With MVS, we obtain for LaCmBr3Cl3 (P-6) ((1+1) SL) a largest on-site spin moment of 6.575 Bohr magnetons.